Computed values

compound & system & functional & remark & Bader charge of the reacting Ti at the TS [e] & Bader charge of the reacting C at the TS [e] & Bader charge of the reacting F at the TS [e] \\
\hline
clean titanium-terminated TiN(111) surface & etch step CHF3(g) → CHF2 (on 3 Ti) + F (on 3 Ti) (CHF3 breaking its C-F bond), surface unit cell of 0.93 nm² & r2SCAN+rVV10 & r2SCAN+rVV10's magnetism here may be an artefact & 1.13 & 1.68 & -0.73 \\